Q: What does DFT-PBEsol give for a single Co adatom on Au(111) under 1.5% of biaxial tension (remark: not checked against measurements)?
A: The hopping barrier along the easiest diffusion direction is 0.113 eV and the adatom–substrate atom exchange barrier is 0.707 eV.

Q: What does DFT-HSE06 give for Er on Ge's site in Ge4SeS3 (P-1) (an ordered alloy, on the 2i site with 3 S neighbours at a mean 2.44 Å) (remark: a further charge may be stable; this method missed its lab check)?
A: The most positive thermodynamically stable charge state is 1 e and the lowest stable charge state q is 0.00 e.

Task: estimate the PBE0-D3(BJ)//ωB97X-D3(BJ) result for the gas-phase dissociation CrO2H(NMe2) → Cr(O)H(NMe2) + O (remark: not checked against measurements; the double hybrid and the other functionals disagree).
Answer: BDE(0 K) 4.88 eV

Task: estimate the one-shot HSE06 on r2SCAN+rVV10 orbitals and geometries result for an isolated slab of 6 cation layers cut parallel to the (100) plane of β-Ga2O3 (space group C2/m) (indexed on a 12.2 × 3.0 × 5.8 Å cell, 2×1 cell, bare, doped with 1 Sn for Ga and 1 N for O per 35 Å² cell, dopants in the outermost cation layer) (remark: not checked against measurements; the k-mesh can miss a band edge).
Answer: ionization energy (IE) on the side nearer the dopant atoms 7.03 eV, ionisation energy of the far face 6.93 eV, electron affinity of the surface near the dopants 4.25 eV, far-side electron affinity 4.15 eV and computed electronic band gap (counting any surface states) 2.78 eV

Task: estimate the PBEsol on HSE06 geometries result for the Li–N complex (Li_i–N_O) in alpha-quartz SiO2 (P3221, #154) (charge +1, spin 1/2, about C1 symmetry, nucleus: Si with 3 O at 1.60 to 1.61 Å and 1 N at 1.73 Å, 1.73 Å from the atom with the most spin) (remark: the isotropic part lacks core polarization).
Answer: ²⁹Si Fermi contact term 31.2 MHz and b(²⁹Si) (A∥ = a + 2b) -0.53 MHz

Q: What does PBE0-D3(BJ)//ωB97X-D3(BJ) give for the metathesis reaction MoHF5 + SiH4 → MoH2F4 + SiH3F in the gas phase (remark: not checked against measurements; a lower saddle may exist)?
A: The enthalpy of the singlet transition state relative to the separated reactants at 298 K is 55.6 kJ/mol.

Q: What does r2SCAN ΔSCF on r2SCAN+rVV10 geometries give for a surface Zn atom (bonded to 3 O, and to I of the adsorbate; level with the adsorbate-free surface's top heavy atom) beside reacted SiH2I2 (split into H2ISi (on O and Zn) and I (on Zn)) on clean (10-10) surface of wurtzite ZnO (surface coverage 0.75 nm⁻²) (remark: its lab check passed, but had no case like this; other products may be lower)?
A: The Zn 2p3/2 CLS relative to the substrate component is 0.32 eV, the Zn 2p3/2 initial-state shift vs. the substrate line is 0.35 eV and the Zn 2p3/2 final-state shift vs. the substrate line is -0.03 eV.

Task: estimate the ωB97M-V with measured sublimation enthalpies result for the reaction MoO2(acac)2(g) + 3 BH3(g) → Mo(s) + 2 CH2CCHCCH(g) + 3 BH2OH(g) + 3 H2O(g) (acac: acetylacetonate) (remark: this method missed its lab check).
Answer: ΔH(298 K) of reaction 2.16 eV

Q: What does DFT-r2SCAN give for a suspended (100)-oriented film, 1.22 nm in thickness, of AlPt (P213, #198) (10-atomic-layer slab, both surfaces Al/Pt-terminated and cut 0.92 Å above the next Al/Pt layer, ordered H adlayer on the top surface at 4.2 atoms/nm²)?
A: The N(E_F) per atom of the conductor is 0.217 states/(eV atom).

Task: estimate the LAK on r2SCAN geometries result for an O atom (bonded to 4 In; 2.72 Å from the defect) at an O vacancy holding one H (charge -1; as H on metal; the missing O was bonded to 4 In; nearest metals In at 2.0 Å, In at 2.3 Å, In at 2.3 Å, In at 2.3 Å and In at 3.6 Å) in In-Ga-O in the amorphous phase (In:Ga at. ratio 3:1) (remark: such values missed their lab check; a learned potential made the glass; it may ionize in a larger cell; metals trap two of the electrons, and in HSE06 such forms are almost never as stable as charge +1; the sign means little, as η is near 1).
Answer: NQCC C_Q for ¹⁷O -2.16 MHz

Task: estimate the RPBE//rev-vdW-DF2 result for the reaction Rh(EtCp)(chd)* → Rh(cyclo[CH2CHCHCHCHCH])(EtCp)* + H* on Rh(111) precovered with 10.2 H per nm² (1.57 nm² cell, chd: 1,3-cyclohexadiene) (remark: the reactant is unbound in this method, so this means little).
Answer: transition-state energy relative to the adsorbed reactant 0.87 eV

Task: estimate the HISS result for substitutional vanadium on the Sn site in rutile SnO2 (total magnetic moment 1 μB for q = +2 and 0 μB for q = +1) (remark: such values missed their lab check).
Answer: structural relaxation energy of the q = +2 state from the atomic positions of the q = +1 state 1.54 eV, Huang–Rhys S of the final charge state +2 after a vertical transition at the geometry of charge state +1 49, effective vibrational energy ħΩ of the charge +2 state along the +2/+1 configuration coordinate 28 meV, structural relaxation energy of the q = +1 state from the atomic positions of the q = +2 state 1.42 eV, Huang–Rhys S of the final charge state +1 after a vertical transition at the geometry of charge state +2 46 and effective vibrational energy ħΩ of the charge +1 state along the +2/+1 configuration coordinate 27 meV